Calculated properties

r²SCAN gives Ti3WC4 (space group I4/mmm) a formation energy of -0.79 eV/atom.
r2SCAN+U gives trigonal Mg₂VO₃ (space group P3̄m1, No. 164) a formation energy of -2.74 eV/atom.
r²SCAN predicts that Al2CS (space group R-3m) has a formation energy of -0.72 eV/atom.
r²SCAN predicts that orthorhombic BaNiH₄ (space group Cmcm, No. 63) has a formation energy of -0.39 eV/atom.
r²SCAN gives tetragonal Ho₂Au₃ (space group I4/mmm, No. 139) a formation energy of -0.95 eV/atom.
r2SCAN+U gives schafarzikite-type CoAs₂O₄ a formation energy of -1.36 eV/atom.
r²SCAN gives orthorhombic PuRhB₄ (space group Cmmm, No. 65) a formation energy of -0.58 eV/atom.
r²SCAN gives Na2NbH6 (space group P-62m) a formation energy of -0.23 eV/atom.
r2SCAN+rVV10 gives orthorhombic RaBiO₂I (space group Cmcm, No. 63) a formation energy of -2.00 eV/atom.
r2SCAN+rVV10 predicts that hexagonal CrNb₃S₆ (space group P6₃22, No. 182) has a formation energy of -1.34 eV/atom.
r2SCAN+rVV10 predicts that CaRu2As2 (space group I4/mmm) has a formation energy of -0.73 eV/atom.
r2SCAN+rVV10 predicts that triclinic H₅As₃O₁₀ (space group P1̄, No. 2) has a formation energy of -1.20 eV/atom. In experiments on (As2O5)3(H2O)5 (phase not stated), the formation enthalpy is -1007.5 kcal/mol, or -1.2136 eV/atom (298 K).
r²SCAN predicts that tetragonal ThFe₄Al₈ (space group I4/mmm, No. 139) has a formation energy of -0.35 eV/atom.
r²SCAN predicts that triclinic Al₁₁O₁₅N (space group P1, No. 1) has a formation energy of -3.13 eV/atom.
r²SCAN gives monoclinic Mg₅CdO₆ (space group C2/m, No. 12) a formation energy of -2.63 eV/atom.
r²SCAN predicts that tetragonal Li₄WO₅ (space group I4, No. 79) has a formation energy of -2.36 eV/atom.